Computed values

crystal; space group; functional; remark; orientationally averaged effective hole mass (harmonic average) [m₀]
RuLuNaH₆; F4̄3m, #216; r2SCAN; doubtful; 9.233
Al₄Te₂SeS; R3m, #160; r2SCAN+rVV10; -; 0.465
TlNa₂PO₄; I4̄2m, #121; r2SCAN; doubtful; 0.883
Be2Cd3STe4; R3m; AM05; -; 0.224
SrPdBi2O6; R3; r2SCAN+D3(BJ)-ATM; -; 3.961
RhRbSe₂; R3m, #160; MS1; -; 1.380
CsKO; P4/nmm, #129; TASK; doubtful; 7.346
AgAlGeSe2S2; C2; HSE06; doubtful; 1.132